Simulation summary

With DFT (PBEsol), we obtain for the Ba2MgSO6(1 1 0) surface [Fm-3m] (film thickness 11.0 Å) an ionization potential (IP) of 5.02 eV.
Calculations on the (0001) surface of Ag2ZrCl6 [R-3] (17.5 Å film) with DFT (PBEsol) yield an ionization potential (IP) of 6.71 eV.
With rVV10, we obtain for a sheet of W2S3Te [Cm] (2 layers) (remark: doubtful) an ionization potential (IP) of 5.85 eV.
With PBEsol+D3, we obtain for the SrAu2SiSe4(1 0 0) surface [I222] (film thickness 16.4 Å) an ionization potential (IP) of 5.08 eV.
With HSE06+D3, we obtain for a 2D sheet of SnP2O6F2 [P-3] (number of layers: 2) an ionization potential (IP) of 9.93 eV.
Calculations on the (001) surface of pyrite-type PbO2 [Pa-3] (5.4 Å film) with DFT (r2SCAN) yield an ionization potential (IP) of 7.69 eV.
Calculations on the CsAlSe2(0 0 1) surface [C2/c] (film thickness 22.2 Å) with HSEsol yield an ionization potential (IP) of 5.78 eV.
With rVV10, we obtain for a sheet of LiZnCl3 [C2/m] (2 layers) an ionization potential (IP) of 7.84 eV.
With DFT (r2SCAN), we obtain for the Ge3Si2C(11-20) surface [P3m1] (film thickness 9.2 Å) an ionization potential (IP) of 4.64 eV.
With DFT (PBEsol), we obtain for the (100) surface of Al3B2As5 [I-4m2] (7.4 Å film) an ionization potential (IP) of 4.72 eV.
Calculations on the Na2PtSe2(1 0 0) surface [Cmc21] (film thickness 7.4 Å) with rev-vdW-DF2 yield an ionization potential (IP) of 4.18 eV.
With HSE12, we obtain for the AuSbS2(0 0 1) surface [P-1] (film thickness 11.9 Å) an ionization potential (IP) of 6.32 eV.
With DFT (r2SCAN), we obtain for the (11-20) surface of GaAl3AsSb3 [P3m1] (6.4 Å film) an ionization potential (IP) of 5.32 eV.
Calculations on a 2D sheet of V2O5 (vanadium(V) oxide) [P21/c] (thickness 1 layer) with r2SCAN+D3(BJ) yield an ionization potential (IP) of 9.17 eV.
With DFT-LDA, we obtain for a 2D sheet of ordered GaTe0.5S0.5 [P-3m1] (number of layers: 2) an ionization potential (IP) of 5.54 eV.
Calculations on the In2TeMoO8(0 1 0) surface [Cmmm] (film thickness 10.4 Å) with r2SCAN+D3(BJ)-ATM yield an ionization potential (IP) of 5.44 eV.